Computed values

crystal & symmetry & theory & result \\
\hline
Ti-Ag-In compound TiAgIn & P6_3/mmc, #194 & HSE06 & elastic stiffness coefficient c33 191.3 GPa; elastic stiffness coefficient c44 34.12 GPa; VRH Poisson's ratio 0.301; longitudinal wave speed c_L in a polycrystal 4.610 km/s; polycrystalline transverse sound velocity 2.460 km/s; θ_D from the mean sound velocity 308.5 K \\
rhodium silver antimonide Rh3Ag2Sb & P-3m1, #164 & GGA-PBEsol & elastic stiffness coefficient c33 335.1 GPa; elastic stiffness coefficient c44 44.30 GPa; VRH Poisson's ratio 0.375; longitudinal wave speed c_L in a polycrystal 4.723 km/s; polycrystalline transverse sound velocity 2.113 km/s; θ_D from the mean sound velocity 284.9 K \\
calcium gallium titanium oxide CaGa2TiO6 & R3, #146 & GGA-PBEsol & elastic stiffness coefficient c33 251.7 GPa; elastic stiffness coefficient c44 58.45 GPa; VRH Poisson's ratio 0.333; longitudinal wave speed c_L in a polycrystal 7.216 km/s; polycrystalline transverse sound velocity 3.613 km/s; θ_D from the mean sound velocity 548.2 K \\
Sr2CdP2 & P3m1 & GGA-PBEsol & elastic stiffness coefficient c33 38.04 GPa; elastic stiffness coefficient c44 22.90 GPa; VRH Poisson's ratio 0.257; longitudinal wave speed c_L in a polycrystal 4.057 km/s; polycrystalline transverse sound velocity 2.321 km/s; θ_D from the mean sound velocity 253.4 K \\
La-Sc-Zn compound LaSc2Zn & P4/mmm, #123 & GGA-PBEsol & elastic stiffness coefficient c33 51.12 GPa; elastic stiffness coefficient c44 43.06 GPa; directionally averaged bare plasma frequency 4.138 eV; intraband plasma frequency ω_p (E ∥ ab) 4.512 eV; Drude plasma energy ħω_p along the c axis 3.265 eV; (ρλ)_avg over directions 11.07 10⁻¹⁶ Ω m² \\
yttrium vanadium germanide YV2Ge2 & I4/mmm, #139 & GGA-PBEsol & elastic stiffness coefficient c33 259.4 GPa; elastic stiffness coefficient c44 98.24 GPa; VRH Poisson's ratio 0.320 \\
BaCd2O3 & P-3m1 & GGA-PBEsol & elastic stiffness coefficient c33 162.1 GPa; elastic stiffness coefficient c44 38.90 GPa; VRH Poisson's ratio 0.368; longitudinal wave speed c_L in a polycrystal 4.581 km/s; polycrystalline transverse sound velocity 2.093 km/s; θ_D from the mean sound velocity 283.6 K \\
Zr-Ta-Cu compound Zr2Ta2Cu & I4/mmm, #139 & GGA-PBEsol & elastic stiffness coefficient c33 157.4 GPa; elastic stiffness coefficient c44 62.74 GPa; directionally averaged bare plasma frequency 4.763 eV; intraband plasma frequency ω_p (E ∥ ab) 5.216 eV; Drude plasma energy ħω_p along the c axis 3.693 eV; (ρλ)_avg over directions 8.982 10⁻¹⁶ Ω m² \\
Pt3TeS3Se2 & P3m1, #156 & rVV10 & elastic stiffness coefficient c33 42.48 GPa; elastic stiffness coefficient c44 29.92 GPa; VRH Poisson's ratio 0.253 \\
La-Y-Al compound LaY2Al9 & R-3m, #166 & GGA-PBEsol & elastic stiffness coefficient c33 151.5 GPa; elastic stiffness coefficient c44 41.52 GPa; VRH Poisson's ratio 0.267; longitudinal wave speed c_L in a polycrystal 5.952 km/s; polycrystalline transverse sound velocity 3.357 km/s; θ_D from the mean sound velocity 412.0 K \\
vanadium niobium tungsten carbide VNbWC3 & I4mm, #107 & HSE06 & elastic stiffness coefficient c33 600.5 GPa; elastic stiffness coefficient c44 173.1 GPa; VRH Poisson's ratio 0.236; longitudinal wave speed c_L in a polycrystal 7.925 km/s; polycrystalline transverse sound velocity 4.657 km/s; θ_D from the mean sound velocity 710.8 K \\
Nb5TaC3N3 & P3m1, #156 & GGA-PBEsol & elastic stiffness coefficient c33 641.3 GPa; elastic stiffness coefficient c44 125.8 GPa; VRH Poisson's ratio 0.282; longitudinal wave speed c_L in a polycrystal 7.682 km/s; polycrystalline transverse sound velocity 4.232 km/s; θ_D from the mean sound velocity 637.7 K \\
Ni-Ru compound Ni2Ru3 & R-3m, #166 & GGA-PBEsol & elastic stiffness coefficient c33 538.1 GPa; elastic stiffness coefficient c44 129.7 GPa; VRH Poisson's ratio 0.296; longitudinal wave speed c_L in a polycrystal 6.434 km/s; polycrystalline transverse sound velocity 3.461 km/s; θ_D from the mean sound velocity 497.5 K \\
MgCd5S2Te4 & P3m1 & GGA-PBEsol & elastic stiffness coefficient c33 73.78 GPa; elastic stiffness coefficient c44 11.64 GPa; VRH Poisson's ratio 0.360; longitudinal wave speed c_L in a polycrystal 3.458 km/s; polycrystalline transverse sound velocity 1.615 km/s; θ_D from the mean sound velocity 173.1 K \\
CuIn3P2Se2 & P-4m2, #115 & r²SCAN & elastic stiffness coefficient c33 84.73 GPa; elastic stiffness coefficient c44 37.99 GPa; VRH Poisson's ratio 0.310; longitudinal wave speed c_L in a polycrystal 4.450 km/s; polycrystalline transverse sound velocity 2.334 km/s; θ_D from the mean sound velocity 265.2 K \\
PbFCl-type LaSF & - & GGA-PBEsol & elastic stiffness coefficient c33 143.9 GPa; elastic stiffness coefficient c44 49.25 GPa; VRH Poisson's ratio 0.297; longitudinal wave speed c_L in a polycrystal 5.385 km/s; polycrystalline transverse sound velocity 2.895 km/s; θ_D from the mean sound velocity 364.5 K \\
Ir-Ga-Al compound Ir3Ga2Al & P4/mmm, #123 & GGA-PBEsol & elastic stiffness coefficient c33 312.3 GPa; elastic stiffness coefficient c44 86.27 GPa; VRH Poisson's ratio 0.364; longitudinal wave speed c_L in a polycrystal 4.768 km/s; polycrystalline transverse sound velocity 2.203 km/s; θ_D from the mean sound velocity 309.3 K \\
Pb2CaBiBr2Cl & P4/mmm, #123 & GGA-PBEsol & elastic stiffness coefficient c33 73.62 GPa; elastic stiffness coefficient c44 7.76 GPa; VRH Poisson's ratio 0.342; longitudinal wave speed c_L in a polycrystal 2.854 km/s; polycrystalline transverse sound velocity 1.398 km/s; θ_D from the mean sound velocity 144.4 K \\
potassium indium oxide KInO2 & P6_3/mmc, #194 & HSE06 & elastic stiffness coefficient c33 173.4 GPa; elastic stiffness coefficient c44 36.71 GPa; VRH Poisson's ratio 0.278; longitudinal wave speed c_L in a polycrystal 5.611 km/s; polycrystalline transverse sound velocity 3.110 km/s; θ_D from the mean sound velocity 423.3 K \\
cobalt indium germanide Co2In2Ge & P-3m1, #164 & GGA-PBEsol & elastic stiffness coefficient c33 173.2 GPa; elastic stiffness coefficient c44 81.38 GPa; VRH Poisson's ratio 0.303; longitudinal wave speed c_L in a polycrystal 4.875 km/s; polycrystalline transverse sound velocity 2.594 km/s; θ_D from the mean sound velocity 344.9 K \\
GaAl2B2As5 & R3m, #160 & GGA-PBEsol & elastic stiffness coefficient c33 203.9 GPa; elastic stiffness coefficient c44 43.52 GPa; VRH Poisson's ratio 0.248; empirical Vickers hardness estimate 7.863 GPa; longitudinal wave speed c_L in a polycrystal 5.846 km/s; polycrystalline transverse sound velocity 3.382 km/s \\
CdSb2 & I4122 & SG4 & elastic stiffness coefficient c33 65.61 GPa; elastic stiffness coefficient c44 22.97 GPa; VRH Poisson's ratio 0.346 \\
barium rhodium boride BaRh3B2 & P6/mmm, #191 & GGA-PBEsol & elastic stiffness coefficient c33 395.4 GPa; elastic stiffness coefficient c44 85.56 GPa; directionally averaged bare plasma frequency 3.649 eV; intraband plasma frequency ω_p (E ∥ ab) 3.228 eV; Drude plasma energy ħω_p along the c axis 4.372 eV; (ρλ)_avg over directions 19.56 10⁻¹⁶ Ω m² \\
Sc-Au-Zn compound Sc3Au2Zn & P4/mmm, #123 & GGA-PBEsol & elastic stiffness coefficient c33 123.5 GPa; elastic stiffness coefficient c44 59.46 GPa; VRH Poisson's ratio 0.328; longitudinal wave speed c_L in a polycrystal 4.198 km/s; polycrystalline transverse sound velocity 2.124 km/s; θ_D from the mean sound velocity 267.6 K \\
lutetium titanium niobium germanide Lu2TiNbGe2 & P-4m2, #115 & HSE06 & elastic stiffness coefficient c33 208.5 GPa; elastic stiffness coefficient c44 71.15 GPa; VRH Poisson's ratio 0.241; longitudinal wave speed c_L in a polycrystal 4.735 km/s; polycrystalline transverse sound velocity 2.767 km/s; θ_D from the mean sound velocity 335.7 K \\
yttrium scandium indium nitride YSc2InN4 & P4/mmm, #123 & SOGGA & elastic stiffness coefficient c33 357.4 GPa; elastic stiffness coefficient c44 134.4 GPa; VRH Poisson's ratio 0.220; longitudinal wave speed c_L in a polycrystal 7.895 km/s; polycrystalline transverse sound velocity 4.730 km/s; θ_D from the mean sound velocity 674.2 K \\
W-Ir-Al compound WIr5Al4 & P4/mmm, #123 & GGA-PBEsol & elastic stiffness coefficient c33 302.3 GPa; elastic stiffness coefficient c44 166.9 GPa; VRH Poisson's ratio 0.284; longitudinal wave speed c_L in a polycrystal 5.378 km/s; polycrystalline transverse sound velocity 2.955 km/s; θ_D from the mean sound velocity 410.6 K \\
Nb-Mo compound Nb3Mo4 & R3m, #160 & GGA-PBEsol & elastic stiffness coefficient c33 334.5 GPa; elastic stiffness coefficient c44 121.0 GPa; VRH Poisson's ratio 0.320; longitudinal wave speed c_L in a polycrystal 6.165 km/s; polycrystalline transverse sound velocity 3.174 km/s; θ_D from the mean sound velocity 418.7 K \\
Nb4Ru & R-3m & HISS & elastic stiffness coefficient c33 254.1 GPa; elastic stiffness coefficient c44 103.2 GPa; highest zone-center phonon frequency of the computed cell 263.9 cm-1; VRH Poisson's ratio 0.351; longitudinal wave speed c_L in a polycrystal 5.861 km/s; polycrystalline transverse sound velocity 2.810 km/s \\
Zr4GaC2P & P-6m2, #187 & GGA-PBEsol & elastic stiffness coefficient c33 258.2 GPa; elastic stiffness coefficient c44 110.9 GPa; VRH Poisson's ratio 0.237; longitudinal wave speed c_L in a polycrystal 6.690 km/s; polycrystalline transverse sound velocity 3.927 km/s; θ_D from the mean sound velocity 514.6 K \\
TaMo5Pt2 & P-4m2 & GGA-PBEsol & elastic stiffness coefficient c33 466.4 GPa; elastic stiffness coefficient c44 64.72 GPa; VRH Poisson's ratio 0.340; longitudinal wave speed c_L in a polycrystal 5.367 km/s; polycrystalline transverse sound velocity 2.640 km/s; θ_D from the mean sound velocity 353.8 K \\
RbSr2O6I & R-3, #148 & GGA-PBEsol & elastic stiffness coefficient c33 94.67 GPa; elastic stiffness coefficient c44 23.40 GPa; VRH Poisson's ratio 0.295; longitudinal wave speed c_L in a polycrystal 4.290 km/s; polycrystalline transverse sound velocity 2.312 km/s; θ_D from the mean sound velocity 302.4 K \\